A Zn atom (bonded to 3 O and 1 H; to 4 O without the defect; 1.72 Å from the defect) at interstitial H (charge -1; as H on metal; nearest metals Zn at 1.6 Å, Zn at 1.7 Å, Ga at 3.0 Å, In at 3.1 Å and Zn at 3.1 Å) in low-density amorphous InGaZnO4 (5.24 g/cm³) was studied in LAK on r²SCAN geometries (remark: such values missed their lab check; a learned potential made the glass; usually not the lowest form at this charge; includes a lasting rearrangement of the glass), where its ⁶⁷Zn C_Q equals -17.0 MHz.